Calculated properties

Compound; Symmetry; System; Functional; Remark; Theoretical electronic band gap [eV]
BaLa2Nb2O9; I4/mmm, #139; ε_[100] = +0.5%, uniaxial; HSE06; -; 2.94
HfZrMo2O10; P-1; -; DD-RSH-CAM; -; 5.20
Pb5Ge4Si7; Pm, #6; -; BLYP; -; 0.00
AuSbO2; R-3m, #166; -; HSE06; -; 0.00
RbNaZnO2; C2/c, #15; -; HSE06; -; 3.37
C12H24As2Te2; P-1, #2; -; r2SCAN+D3(BJ); -; 0.00
In3Au2Co2Sb3; P3m1, #156; -; SCAN; -; 0.00
Ac2CrAlO6; P4/mmm, #123; -; HSE06; not the ground state; 3.72